Calculated properties

Crystal  Symmetry  Method  Calculated smallest direct gap [eV]  Hole mass (harmonic mean over directions) [m_e]
cadmium metatantalate  #12  HSE06  5.459  1.151